Ga2Fe4Mn2C (P4/mmm); r²SCAN; ρλ along the worst axis 13.7 ×10⁻¹⁶ Ω m²; spin polarization of the current 47 %
CdTlAsBr6 (P312); r2SCAN+rVV10; centre of gravity of the occupied As 4s states with respect to the top of the valence band -9.69 eV; 4p-projected electron count per As site in the occupied bands 2.4; 4p-projected electron count per Br site in the occupied bands 5.4; centre of gravity of the occupied Br 4p states with respect to the top of the valence band -2.01 eV
Ir2CeGe2 (P4/nmm); r²SCAN; absorption cross section per unit volume of a small sphere in water from 400 to 700 nm 16 μm²/μm³; absorption cross section per unit volume of a small sphere in water from 700 to 1350 nm 5.5 μm²/μm³
Zn3Y2Si (Pmm2); r²SCAN; λ_dip (reflectance) 420 nm; reflectance R(λ_dip) 31 %
NiAg2Ba2O2Se2 (I4/mmm); r²SCAN; zz component of the Ag electric-field-gradient tensor in its principal axis system -1.83 ×10²¹ V/m²; EFG asymmetry parameter η at the Ag site 0.02; zz component of the Ba electric-field-gradient tensor in its principal axis system 1.76 ×10²¹ V/m²; EFG asymmetry parameter η at the Ba site 0.00; magnitude of C_Q(Ba) 10.1 MHz; position of the highest-frequency peak in the barium NQR spectrum 5.04 MHz
MgMnO2 (R-3m); r2SCAN+U; in-plane electron effective mass m*_ab 0.36 m₀; electron effective mass along the c axis 0.34 m₀
NaTlSrF6 (P-31c); r²SCAN; computed minimum direct band gap 4.46 eV; computed band-gap energy (incl. SOC) 4.44 eV
AgKCl4 (C2/c); r2SCAN+rVV10; average volume per atom 26.2 Å^3/atom
Ga5MnHf (P4/mmm); r²SCAN; electronic DOS at the Fermi energy 0.27 per eV per atom
C8H14O4 (P2_1/c); r2SCAN+rVV10; average C Bader charge 0.52 e; average H Bader charge 0.04 e; average O Bader charge -1.17 e
Pu2LiRb3Se6 (C2/m); r2SCAN+rVV10; ΔH_f -1.55 eV/atom
Al5CuFe4 (P4/mmm); r²SCAN; ω_p 3.42 eV; square root of the mean-square Fermi velocity 3.84 ×10⁵ m/s; product of resistivity and mean free path 17.2 ×10⁻¹⁶ Ω m²; ω_p,min 1.55 eV; highest plasma frequency ω_p in any direction 4.04 eV; ρ × λ (best axis) 12.3 ×10⁻¹⁶ Ω m²
C3H9N3O3 (P-1); r2SCAN+rVV10; ΔH_f -0.35 eV/atom
UCr2Tl3Se6 (C2/m); HSE; computed energy band gap 0.00 eV
UPd3K2S6 (Fmmm); r2SCAN shifted to the HSE06 gap; refractive index at 589 nm for light polarized along a 2.43; refractive index n_b at 589 nm 2.49; index of refraction for c-polarized light (589 nm) 2.51
Pt6Fe5Ge (Immm); r²SCAN; 3d-projected electron count per Fe site in the occupied bands 6.5; band center ε_3d − E_F of occupied Fe states -3.37 eV; 5d-projected electron count per Pt site in the occupied bands 9.0; band center ε_5d − E_F of occupied Pt states -3.98 eV; 4s-projected electron count per Ge site in the occupied bands 1.5; band center ε_4s − E_F of occupied Ge states -9.64 eV